{"compound": "α-cristobalite SiO2(101) with 4.9 single silanols per nm²", "system": "band of the O-H stretch of weakly hydrogen-bonded OH bonded to Si (one mode per cell) at the reacting site before the step O-MoCl4* + H2O → O-MoCl3(OH)* + HCl (earlier: MoCl5 binds at O-H and loses Cl as HCl), 1.6 nm² cell", "method": "r2SCAN+rVV10", "d_avg of the bonds involved in the stretching mode [Å]": 0.969, "interatomic force constant along the bond axis, from the Cartesian Hessian [eV/Å²]": 47.0, "HB length (H...O) [Å]": 2.28}